Calculated properties

## RbK2CdF5 [Immm]
r2SCAN shifted to the HSE06 gap results
refractive index at 589 nm for light polarized along a: 1.44
index of refraction for b-polarized light (589 nm): 1.43
refractive index n_c at 589 nm: 1.44

## Pu3I3Cl5 [Amm2]
r2SCAN+rVV10 results
first-neighbor distance r(Pu–Cl): 2.76 Å
first-neighbor distance r(Pu–I): 3.09 Å